First-principles data

compound  space group  system  theory  tensile surface stress averaged over directions [N/m]
BaCuO2(O2)  P-1  (001) surface, O-terminated, with BaO beneath  r²SCAN  0.4
ZrCuSi2(100) surface  P4/nmm  ZrCuSi2-terminated, with ZrCuSi2 beneath  r²SCAN  0.8